{"formula": "Ca₂Pt₂Si", "sg": "C2/c", "xc": "r²SCAN", "electric field gradient Vzz at Pt [×10²¹ V/m²]": 37.9, "platinum electric field gradient (EFG) asymmetry parameter": 0.66}
{"formula": "Sr₃Au₄Al₄", "sg": "I4̄3m", "xc": "r²SCAN", "electric field gradient Vzz at Au [×10²¹ V/m²]": -21.3, "gold electric field gradient (EFG) asymmetry parameter": 0.00}
{"formula": "Fe₆Rh₅Pt", "sg": "P2/m", "xc": "r²SCAN", "electric field gradient Vzz at Pt [×10²¹ V/m²]": -2.73, "platinum electric field gradient (EFG) asymmetry parameter": 0.74}
{"formula": "Tl₂HgCl₂", "sg": "Cmcm", "xc": "r²SCAN+rVV10", "electric field gradient Vzz at Hg [×10²¹ V/m²]": -7.19, "mercury electric field gradient (EFG) asymmetry parameter": 0.90, "Hg quadrupolar coupling magnitude [MHz]": 67.3, "highest Hg NQR frequency [MHz]": 37.9}